With r²SCAN (VASP), we obtain for Pd on Al's site at the coherent twin boundary on (111) in Al3Sc [Pm-3m] (a mirror twin) a Bader charge on Pd at the site closest to the fault plane of -2.0 e, a d_min(Pd–Al) at the site closest to the fault plane of 2.693 Å, a Pd off-site displacement (site nearest the fault plane) of 0.05 Å, a Bader charge on Pd in the bulk-like region far from the fault of -1.9 e, a shortest Pd–Al bond length far from the fault of 2.801 Å and an off-center displacement of Pd far from the fault of 0.01 Å.
Calculations on an Pd adatom on monolayer 1H-MoS₂ (free-standing, one S vacancy in the upper face) under 2% biaxial tension (in its adsorbed configuration, reached from the upper face) with r²SCAN+rVV10 yield a q_Bader(Pd) of -0.18 e, a Hirshfeld moment on Pd of 0.00 μB, a total magnetisation of 0 μB and a shortest Pd–Mo interatomic distance of 2.65 Å.